Within WC, O4PdPtRb2 (space group #5) (C2 order) is found to have a density of states within about 0.4 eV of the Fermi energy of 0.610 states/eV per atom. Within DFT (PBEsol), Fe<sub>5</sub>Al<sub>6</sub> (space group Immm) (biaxially strained by -0.5% in the (010) plane) is found to have a density of states within about 0.4 eV of the Fermi energy of 0.861 states/eV per atom, a spin polarization near E<sub>F</sub> of -38.87 %, a largest single-site spin moment (m<sub>max</sub>) of 1.803 μB, an elastic strain energy of 0.460 meV per atom and an avg. in-plane stress (+ = tension) of -1.281 GPa.